Computed values

| crystal | case | functional | remark | log10 of the elementary-step rate constant in s⁻¹ from the adsorbed state at T = 25 °C | log10 of the elementary-step rate constant in s⁻¹ from the adsorbed state at T = 250 °C | log10 of the elementary-step rate constant in s⁻¹ from the adsorbed state at T = 600 °C |
|---|---|---|---|---|---|---|
| amorphous SiO2 with a free OH density of 1.4 nm⁻² | etch step (*O)3Si(OH) + HF(g) + HF(g) → (*O)3SiF + HF(g) + H2O(g) (HF replacing OH, with a second HF as the proton's relay), at the Si that starts bonded to O at 1.62, O at 1.64, O at 1.64 and O at 1.66 Å, whose 1.62 Å bond breaks, 1.45 nm² cell | transition-state theory on RPBE//r2SCAN+rVV10 | r2SCAN+rVV10 missed its lab check on barriers; one patch of a glass that a learned potential made; one site of one small amorphous model; other bonds change too; the surface is metastable, as it has a lower form | -2.9 | 3.3 | 6.5 |